First-principles data

Formula; Symmetry; System; Method; Remark; Result
CdHgO2; P4/mmm; +2.4% biaxial strain in the (001) plane; PBE; -; "average DOS within approximately ±0.2 eV of the Fermi level 0.145 states/eV per atom; E_strained − E_unstrained 4.398 meV per atom; mean in-plane stress σ_∥ (positive = tensile) 2.125 GPa; mean Fermi speed 3.778 10⁵ m/s"
Li₄Na₂HgPb; P4/mmm, No. 123; +1.6% equibiaxial strain in (001); BLYP; -; "average DOS within approximately ±0.2 eV of the Fermi level 0.431 states/eV per atom; E_strained − E_unstrained 1.345 meV per atom; mean in-plane stress σ_∥ (positive = tensile) 0.682 GPa"
Mn₂Ni₄PbGa; R3̄m, No. 166; -; PBEsol; -; "average DOS within approximately ±0.2 eV of the Fermi level 0.578 states/eV per atom; spin polarization near the Fermi level -16.12 %; max. atomic spin moment m_s 3.410 Bohr magnetons"
ordered TiGe₀.₅Si₀.₅; P4/mmm, No. 123; -; PBE; -; "average DOS within approximately ±0.2 eV of the Fermi level 0.613 states/eV per atom; mean Fermi speed 3.782 10⁵ m/s"
Ni₃Pd; Pmmn, No. 59; -; SCAN; -; "average DOS within approximately ±0.2 eV of the Fermi level 0.676 states/eV per atom; spin polarization near the Fermi level -61.76 %; max. atomic spin moment m_s 0.923 Bohr magnetons"
ordered Hf₀.₇₅Ti₀.₂₅N; Cmmm, No. 65; -; PBE; -; average DOS within approximately ±0.2 eV of the Fermi level 0.365 states/eV per atom
Pb₂CGe; P4̄m2, No. 115; -; PBE+D3(BJ); -; average DOS within approximately ±0.2 eV of the Fermi level 0.286 states/eV per atom
Ni3Pd3Sn2; Pmm2; -; r²SCAN; -; average DOS within approximately ±0.2 eV of the Fermi level 0.510 states/eV per atom
CaFe₂P₂; I4/mmm, No. 139; lattice parameters set to BaFe₂P₂ values; PBE; -; average DOS within approximately ±0.2 eV of the Fermi level 0.639 states/eV per atom
PdAuPb8; C222; -; revPBE; doubtful; average DOS within approximately ±0.2 eV of the Fermi level 0.553 states/eV per atom
LaZr3Si4; Pm; -1.5% biaxial strain in the (001) plane; r²SCAN; -; "average DOS within approximately ±0.2 eV of the Fermi level 0.417 states/eV per atom; E_strained − E_unstrained 5.507 meV per atom; mean in-plane stress σ_∥ (positive = tensile) -3.032 GPa"
Se; Pbam, No. 55; -; LAK; -; average DOS within approximately ±0.2 eV of the Fermi level 0.444 states/eV per atom